With DFT-r2SCAN, we obtain for HfMo4Se10 in P-3m1, No. 164 a DOS within ~0.4 eV of E_F of 0.540 states/eV per atom.

With DFT-HSE06, we obtain for W6MoRh in Cmmm, No. 65 a formation energy from the elements of 0.1 eV/atom.

Calculations on InAl4N3As2 in R3m, No. 160 (cell parameters taken from InGa4N3As2) with DFT (LDA) yield a DOS within ~0.2 eV of E_F of 0.116 states/eV per atom.

Calculations on Pd5Mn in Cmmm, No. 65 with r²SCAN+rVV10 yield a V/N of 15 Å3/atom.